Computed values

Hf₂N₂O (C2/m) was studied in r2SCAN, where its V/N equals 11.7 Å3/atom. TaTi₃Co₁₂ (Immm) was studied in PBEsol, where its V/N equals 11.4 Å3/atom. Eu5Pd2 (C2/c) was studied in PBEsol, where its V/N equals 29.5 Å3/atom. BaMg₂Ag₂Ga₂ (R-3m) was studied in PBEsol, where its V/N equals 22.6 Å3/atom. Within PBEsol, Cs2CaZn2SeS3 (Cm) is found to have a V/N of 26.4 Å3/atom. Within r2SCAN, Cs₂TeCl₄Br₂ (I4/mmm) is found to have a V/N of 34.5 Å3/atom. Within HISS, MnGa₃ (Fmmm) is found to have a V/N of 16.8 Å3/atom. Within vdW-DF2, Rb₂GeClBr₃ (Immm) is found to have a V/N of 37.7 Å3/atom. Within r2SCAN, TiGeO₄ (I-4m2) is found to have a V/N of 11.0 Å3/atom. Li₂TeI₆ (R-3) was studied in r²SCAN+rVV10+SOC, where its V/N equals 34.8 Å3/atom. Sn₂PtSe₆ (C2/m) was studied in r²SCAN+rVV10, where its V/N equals 24.7 Å3/atom. CdMg₅Te₆ (Cm) was studied in r2SCAN, where its V/N equals 34.0 Å3/atom.